Simulation summary

Formula & Case & Functional & Bond order (Wiberg) of the Hf–O linkage to the departing fragment & net atomic charge of the hafnium centre from intrinsic atomic orbitals [e] & IAO charge on the leaving O [e] & Wiberg bond order (WBO) of the forming hafnium–fluorine bond \\
\hline
the first transition state in the aqueous cleavage of the Hf-O bond of Hf(OH)3-OHf(OH)3 (a cluster model of HfO2) by F⁻ & 6 further explicit waters, etchant at 1 mol/L, a path on which the metal first binds the new group; at this point: Hf-F forms & ωB97M-V/SMD//B3LYP-D4 & 0.42 & 1.70 & -0.82 & 0.11 \\